Calculated properties

[transition-state theory on r2SCAN+rVV10] a single Mo adatom on Mo(110) with Pb in a quarter of its top layer (remark: not checked against measurements; the adatom is metastable, as it's lower once it enters or rearranges the surface; the added element's arrangement is assumed): per-path rate constant for hopping in the lowest-barrier direction at 25 °C = 5.3e-13 s⁻¹, per-path rate constant for hopping in the lowest-barrier direction at 100 °C = 5.6e-08 s⁻¹, per-path rate constant for hopping in the lowest-barrier direction at 250 °C = 0.031 s⁻¹, per-path rate constant for hopping in the lowest-barrier direction at 400 °C = 46 s⁻¹
[GGA-PBEsol] BaAl2Ge2 [Pnma, No. 62], r2SCAN-relaxed structure, b < a < c: vF (Fermi-surface average) = 4.35 ×10⁵ m/s
[LAK + Boltzmann transport with a constant mean free path] hcp cadmium metal, DFT-r2SCAN optimised crystal structure (remark: not checked against measurements): orbital contribution to the transverse MR ratio (3-axis avg., B·λ = 100 T·nm) = 1.8 %, orbital contribution to the transverse MR ratio (3-axis avg., B·λ = 1000 T·nm) = 35 %, longitudinal orbital magnetoresistance Δρ/ρ at Bℓ = 100 T nm, averaged over three axes = 0.47 %, longitudinal orbital magnetoresistance Δρ/ρ at Bℓ = 1000 T nm, averaged over three axes = 10 %
[r²SCAN] O vacancy near the SiO2/Si0.5Ge0.5(001) interface, with Si0.5Ge0.5 strained to Si, SiO2 (amorphous), 3.0 Å in from interface 2, site with silicon coordination 2, μe at the Si0.5Ge0.5 valence band top, energy referred to O2 molecules (remark: one site in one model; not checked against measurements): formation energy of the 0 charge state = 6.25 eV
[B2GP-PLYP-D3(BJ)//ωB97X-D3(BJ)] dissociative ionization of gas-phase BiH3 by electron impact to give BiH2⁺ + H + 2e⁻ (remark: not checked against measurements): thermodynamic threshold energy at 0 K = 10.53 eV
[HSE06 on r2SCAN geometries] amorphous indium gallium zinc oxide with an atomic ratio of In:Ga:Zn = 10:1:1, O atom (bonded to 2 In and 1 Ga at 1.92 to 2.11 Å), defect-free, melt-quenched sample 2 (remark: such values missed their lab check; a learned potential made the glass): electric quadrupole coupling constant C_Q of the O-17 nucleus = 3.55 MHz
[rev-vdW-DF2//r2SCAN+rVV10] fluorinated wurtzite-phase ZnO(10-10) in a rearranged configuration carrying F, with O atoms replaced at an areal density of 4.5 nm⁻², each by 2 F, reaction O(surface) + F2(g) → 2 F(surface) + 1/2 O2(g), 1.34 nm² supercell (remark: not checked against measurements; a rebuilt layer, which a real surface needn't reach): ΔEr averaged over coverage from 0 to this value = -4.06 eV
[r2SCAN+rVV10] 2H-WS2 [P63/mmc], Au on W's site (remark: the spin is unsure): number of unpaired electrons in the +1 charge state = 0.0, number of unpaired electrons in the 0 charge state = 1, number of unpaired electrons in the -1 charge state = 0.0, Au local moment for q = 0 (PAW sphere) = 0.03 Bohr magnetons
[HSE] 3C-silicon carbide, Ag_{i}, in the energetically most favorable arrangement on its migration route (remark: a rival form or path lies close; not checked against measurements): V_rel (q = +1, EF = VBM) = 19.4 Å^3, V_rel (q = +1, EF = CBM) = 19.0 Å^3
[r²SCAN] wurtzite Al0.67Sc0.33N with Ti on 2.08% of the cation sites and C on 2.08% of the anion sites, stress-free, one quasi-random Al31Sc16TiCN47 cell (remark: not checked against measurements): a = 3.274 Å, c = 5.002 Å
[r2SCAN+rVV10] slab model of the orthorhombic Pca21 ZrO2 (101) surface (free-standing, 10 cation layers), polar axis: c, adsorbates: none, face labels: as-cut polarization (remark: not checked against measurements; the film left that phase as it relaxed, and what it became depends on the search): surface excess energy per unit area relative to the parent crystal, averaged over both sides = 1.909 J/m², energy difference E − Em (m: bulk monoclinic P21/c phase) = 476.5 meV per cation, E_vac at the face with positive polarisation charge referenced to E_vac at the face with negative polarisation charge = 0.00 eV
[r2SCAN+rVV10//rev-vdW-DF2] the reaction Al(C2H5)3F* → Al(C2H5)2F* + C2H5* on Al-terminated RuAl(100) (remark: the same calculation in rev-vdW-DF2 missed its lab check; no saddle, as the path falls straight to the products; the top lies below the separated reactants or products): energy barrier of the proposed pathway from the adsorbed reactant = -0.16 eV